DFT results

HSE06 predicts that BaCuScSe3 (barium copper scandium selenide) in Cmcm, no. 63 has a calculated band gap of 1.46 eV.